Simulation summary

Compound  Space group  Functional  Result
Cl5Cs2GeLi  Cmc21  r²SCAN+rVV10  quadrupole coupling size (Ge) 36.0 MHz; highest NQR line (Ge) 5.96 MHz
Nb3N2  R-3c  r2SCAN meta-GGA  quadrupole coupling size (N) 0.070 MHz; highest NQR line (N) 0.053 MHz
Cu3LaO6Sr2  P4/mmm  r²SCAN+U  quadrupole coupling size (La) 71.7 MHz; highest NQR line (La) 15.4 MHz
La8Mg2Zn  C2/m  r2SCAN meta-GGA  quadrupole coupling size (Zn) 2.60 MHz; highest NQR line (Zn) 0.749 MHz
AgBaGe2Mg  I-4m2  r2SCAN meta-GGA  quadrupole coupling size (Mg) 3.28 MHz; highest NQR line (Mg) 0.983 MHz; field gradient Vzz (Ag) -2.09 ×10²¹ V/m²; field gradient's asymmetry (Ag) 0.00; field gradient Vzz (Ge) -7.86 ×10²¹ V/m²; field gradient's asymmetry (Ge) 0.79
Al9BaMn2  P6/mmm  r2SCAN meta-GGA  quadrupole coupling size (Mn) 24.4 MHz; highest NQR line (Mn) 7.31 MHz
AuScSrTe3  Cmcm  r²SCAN+rVV10  quadrupole coupling size (Sc) 9.43 MHz; highest NQR line (Sc) 1.93 MHz
Ti2ZnZr  P4/mmm  r2SCAN meta-GGA  quadrupole coupling size (Ti) 3.15 MHz; highest NQR line (Ti) 0.651 MHz; field gradient Vzz (Zn) 0.77 ×10²¹ V/m²; field gradient's asymmetry (Zn) 0.00; quadrupole coupling size (Zn) 2.28 MHz; highest NQR line (Zn) 0.684 MHz
Ba2BiIr3O12  C2/m  r2SCAN meta-GGA  quadrupole coupling size (Bi) 304 MHz; highest NQR line (Bi) 50.6 MHz
BSCCO-2223 (Bi2Ca2Cu3O10Sr2)  -  r²SCAN+U  quadrupole coupling size (Ca) 1.78 MHz; highest NQR line (Ca) 0.381 MHz; field gradient Vzz (Bi) -94.5 ×10²¹ V/m²; field gradient's asymmetry (Bi) 0.00; quadrupole coupling size (Bi) 965 MHz; highest NQR line (Bi) 161 MHz
SrAlGeH  P3m1  r2SCAN meta-GGA  quadrupole coupling size (Al) 4.91 MHz; highest NQR line (Al) 1.47 MHz; field gradient Vzz (Ge) -3.30 ×10²¹ V/m²; field gradient's asymmetry (Ge) 0.00; quadrupole coupling size (Ge) 15.6 MHz; highest NQR line (Ge) 2.60 MHz
lithium vanadium oxyfluoride (Li2VO2F)  C2/m  r²SCAN+U  quadrupole coupling size (V) 7.78 MHz; highest NQR line (V) 1.55 MHz; field gradient Vzz (O) 0.83 ×10²¹ V/m²; field gradient's asymmetry (O) 0.96; quadrupole coupling size (O) 0.513 MHz; highest NQR line (O) 0.137 MHz
B2GeO6Pb  R-3  r2SCAN meta-GGA  quadrupole coupling size (O) 5.18 MHz; highest NQR line (O) 1.37 MHz
CoGa2Hf6  P-62m  r2SCAN meta-GGA  quadrupole coupling size (Ga) 39.0 MHz; highest NQR line (Ga) 19.5 MHz
C14H18Cl2N2Pd  P-1  r²SCAN+rVV10  quadrupole coupling size (Cl) 36.3 MHz; highest NQR line (Cl) 18.2 MHz
Br12Rb4RhSb  P4/mmm  r²SCAN+rVV10  quadrupole coupling size (Sb) 0.783 MHz; highest NQR line (Sb) 0.235 MHz
InPd6SbSr2  C2/m  r2SCAN meta-GGA  quadrupole coupling size (In) 463 MHz; highest NQR line (In) 77.0 MHz; field gradient Vzz (Sb) -9.16 ×10²¹ V/m²; field gradient's asymmetry (Sb) 0.64; quadrupole coupling size (Sb) 120 MHz; highest NQR line (Sb) 33.8 MHz
La2Pd3Ga4Al  P-4m2  r2SCAN meta-GGA  quadrupole coupling size (Al) 5.42 MHz; highest NQR line (Al) 1.63 MHz
AlBaIr  Pnma  r2SCAN meta-GGA  quadrupole coupling size (Al) 12.1 MHz; highest NQR line (Al) 3.62 MHz
Br7CsK2Pb2  Imm2  r²SCAN+rVV10  quadrupole coupling size (K) 1.85 MHz; highest NQR line (K) 0.929 MHz; field gradient Vzz (Pb) -8.60 ×10²¹ V/m²; field gradient's asymmetry (Pb) 0.51
AsCdPSn  R3m  r²SCAN+rVV10  quadrupole coupling size (As) 90.4 MHz; highest NQR line (As) 45.2 MHz; field gradient Vzz (P) 7.72 ×10²¹ V/m²; field gradient's asymmetry (P) 0.00
AuBaBi2Pd  P21/m  r²SCAN+rVV10  quadrupole coupling size (Pd) 53.0 MHz; highest NQR line (Pd) 14.7 MHz
OSc2Si2Sr2  I4/mmm  r2SCAN meta-GGA  quadrupole coupling size (Sc) 8.74 MHz; highest NQR line (Sc) 1.76 MHz; field gradient Vzz (Si) 0.00 ×10²¹ V/m²; field gradient Vzz (O) -0.39 ×10²¹ V/m²; field gradient's asymmetry (O) 0.00; quadrupole coupling size (O) 0.241 MHz
Co11TiZr  Imm2  r2SCAN meta-GGA  quadrupole coupling size (Ti) 15.1 MHz; highest NQR line (Ti) 3.14 MHz